First-principles data

## CaRu2GeP in I4mm, tetragonal
PBEsol results
remark: without LO-TO splitting
highest zone-center phonon: 381 cm-1

## ordered Sn2.5Ge0.5Si2C in Cm, monoclinic
r2SCAN results
remark: without LO-TO splitting
highest zone-center phonon: 786 cm-1